a-HfO₂ slab with 6.7 surface OH per nm², butanal adsorbed, 1.19 nm² supercell / transition-state theory on ωB97M-V//r2SCAN+rVV10 (remark: not checked against measurements; one patch of a glass that a learned potential made) / molecular desorption activation energy from the local Arrhenius slope at 250 °C: 1.17 eV / log10 k_des (k_des in s⁻¹) for desorption of the intact molecule at 150 °C: 3.9 / log10 k_des (k_des in s⁻¹) for desorption of the intact molecule at 250 °C: 6.5 / log10 k_des (k_des in s⁻¹) for desorption of the intact molecule at 350 °C: 8.3 / log10 k_des (k_des in s⁻¹) for desorption of the intact molecule at 450 °C: 9.6
a-Al₂O₃ slab with 7.2 surface OH per nm², tricarbonyl(trimethylenemethane)ruthenium adsorbed on a full inhibitor layer of (dimethylamino)trimethylsilane (bound by SiMe3(NMe2) + H* → SiC3H9* + C2H7N; 2.7 per nm²), 1.11 nm² supercell / transition-state theory on r2SCAN+rVV10 (remark: not checked against measurements; one patch of a glass that a learned potential made; the slab has a lower form; with estimated vibrations) / molecular desorption activation energy from the local Arrhenius slope at 250 °C: 0.55 eV / log₁₀ of the Arrhenius prefactor for desorption of the intact molecule, in s⁻¹, at 250 °C: 17.6 / log10 k_des (k_des in s⁻¹) for desorption of the intact molecule at 150 °C: 10.9 / log10 k_des (k_des in s⁻¹) for desorption of the intact molecule at 250 °C: 12.2 / log10 k_des (k_des in s⁻¹) for desorption of the intact molecule at 350 °C: 13.1